DFT results

crystal & system & theory & remark & result \\
\hline
α-aluminum oxide & C at an interstitial site, charge +3, spin 1/2, about C1 symmetry, nucleus: O with 4 Al at 1.85 to 2.01 Å, 2.49 Å from the atom with the most spin & r2SCAN on HSE06 geometries & a lower, rearranged state exists; in a test radical the isotropic part was over 25% off the all-electron value & a$_{iso}$(¹⁷O) -16.6 MHz; ¹⁷O anisotropic HFCC A$_{aniso}$ (A∥ = A$_{iso}$ + 2A_aniso) -6.20 MHz \\
unsupported (010) nanosheet comprising 6 cationic layers of m-HfO$_2$ (P21/c) & clean film held at -1.5% biaxial lattice strain & r2SCAN+rVV10 & not checked against measurements & mean cation–O bond length for 2-coordinate O at the surface 1.97 angstrom; mean QTAIM charge of surface O with 2 nearest-neighbour cations -1.23 e; mean cation–O bond length for 4-coordinate O at the surface 2.20 angstrom; mean QTAIM charge of surface O with 4 nearest-neighbour cations -1.36 e \\
w-AlN with 16.7% In on the cation sublattice, ordered as complete columns parallel to c & no applied stress or strain, modeled with an Al$_{40}$In$_8$N$_{48}$ cell & r2SCAN+rVV10 & - & density 4.162 g/cm³; effective polar optical phonon frequency in the plane normal to c 633 cm⁻¹; effective polar phonon frequency along c 575 cm⁻¹ \\
SiO$_2$ (amorphous, Si-CH$_3$ coverage 4.1 nm⁻²) & C atom (in CH2O2; bonded to H and 2 O, and to C of the surface) of reacted HCOOH (turned into C2H5O2 (with CH3 from the slab, on Si)), adsorbate coverage of 0.69 per nm² & r2SCAN on r2SCAN+rVV10 geometries & one small patch, and a learned potential made the glass; other products may be lower & atoms-in-molecules (AIM) charge on C in the ground state 1.05 e; atoms-in-molecules (AIM) charge on C with the core vacancy present and its charge counted -0.06 e; ΔN$_{Bader}$ of the adsorbate (core-hole state minus ground state, overestimates charge transfer) 0.67 \\
single S atom adsorbed on clean TiN(100) & - & RPBE & the same calculation in r2SCAN+rVV10 missed its lab check on barriers; the program warned about an electronic state & adatom migration barrier for hopping in the most favourable direction 0.386 eV \\
TiO$_2$ anatase & (112)-oriented film under 0% biaxial strain, space group I41/amd, axes of the ideal anatase cell with a ≤ b & DFT-PBEsol & the same calculation in r2SCAN+rVV10 missed its lab check; r2SCAN+rVV10 missed a lab check of how strain shifts anatase's soft mode & ω$_{soft}$ (E ∥ a) 225 cm⁻¹; soft-mode frequency ω$_s$ in the b direction 225 cm⁻¹; c-axis soft-mode frequency 326 cm⁻¹; proportion of the ionic dielectric response along a arising from the soft phonon 0.41; soft-mode fraction of the ionic dielectric tensor component ε$_{ion}$,bb 0.41; soft-mode dielectric strength normalised to the sum over all polar phonons (E ∥ c) 1 \\
Al(C$_2$H$_5$)F* on Al/Co-terminated CoAl(110) & - & r2SCAN+rVV10//rev-vdW-DF2 & the same calculation in rev-vdW-DF2 missed its lab check; the slab's lower magnetic state isn't used & E$_f$ (vs. Al(s), CH$_4$(g), HF(g), H$_2$(g)) -1.60 eV \\
scandium-doped wurtzite GaN (25% of cation sites) & (0001) film, +2% biaxial strain, one Ga$_{36}$Sc$_{12}$N$_{48}$ SQS, single-domain & DFT (LDA) & the same calculation in r2SCAN+rVV10 missed its lab check & effective piezoelectric coefficient d$_{33}$,f of a clamped film along the film normal 9.76 pm/V \\